Formula, Symmetry, Case, Method, Remark, Result, experiment
cadmium germanium arsenide, Aem2, -, PET-OMAD-S (machine-learned potential), -, transverse speed of sound in a polycrystal 2.065 km/s; elastic Debye temperature 234.8 K, "CdGeAs2 (chalcopyrite, I-42d): Debye temperature 240.9 K (calorimetric, extrapolated to 0 K)"
W5Ge3, P6_3/mcm, under biaxial strain of -1% in the (10-10) plane, GGA-PBEsol, -, "density of states within about 0.4 eV of the Fermi level 0.684 states/eV per atom; energy relative to the unstrained cell 3.755 meV/atom; mean in-plane stress, positive in tension -4.019 GPa", -
double perovskite Cs2NaBiI6, -, under biaxial strain of -0.75% in the (111) plane, PW91, -, calculated band gap 2.12 eV, -
PtPdGe2, Pmc2_1, -, SevenNet-l3i5 (machine-learned potential), -, volume 16.8 Å³ per atom, -
ordered Na0.5Li0.5NbO3, R3, -, GGA-PBE, -, formation energy -2.57 eV per atom, -
Ta2S5, Pbam, -, GGA-PBE, doubtful, hole mass (harmonic mean over directions) 0.672 m_e, -
bcc cesium, -, under biaxial strain of +3% in the (111) plane, PBE+SOC, doubtful, energy relative to the unstrained cell 5.423 meV/atom, -
ordered Zr0.5Ti4.5Ge3, Amm2, under biaxial strain of -1.6% in the (010) plane, GGA-PBEsol, -, lattice constant a 5.096 Å; lattice constant b 13.39 Å; lattice constant c 7.341 Å; density 6.350 g/cm³; mean distance to the nearest neighbour 2.559 Å; shortest distance from Zr to its first shell of neighbours 2.681 Å, -
ordered HfSe0.75S1.25, P3m1, -, PBE+D3(BJ), -, formation energy -1.56 eV per atom, -
LaYSc2O6, Cm, uniaxial strain ε = +1.5% along [100], TPSS, -, calculated smallest direct gap 3.635 eV, -
Li2AgCl3, C2/m, -, BLYP, -, formation energy -1.63 eV per atom, -
Hg4SSe3, Cm, -, PET-MAD-S 1.6 (machine-learned potential), -, lowest optical phonon at the zone centre (negative if imaginary) 19.39 cm⁻¹, -